Calculations on aqueous [WO2(C6H4NO2)(OH)2]⁻ (distorted octahedral, singlet, ligand bound by 1 carboxyl O and 1 ring N; ligand, in any protonation state: picolinate) with B3LYP-D4/C-PCM with no outer waters yield a highest vibrational wavenumber in the harmonic approximation of 3809 1/cm.